[r²SCAN] CrVS3 (P-31c): volume = 17.5 Å³/atom
[PBE0] SrLa2Sc2O7 (I4/mmm, no. 139): calculated bandgap = 5.72 eV
[r2SCAN+rVV10] Tl2CdTiTe4 (I-42m, no. 121): calculated density = 7.01 g cm⁻³, atomization energy per atom = 3.16 eV per atom
[r2SCAN+U] FeTiReO7 (R3, no. 146): largest atomic magnetic moment = 3.80 Bohr magnetons, volume magnetization μ_0M = 0.00 T, min(E_non-FM) − E_FM = -5.9 meV per magnetic atom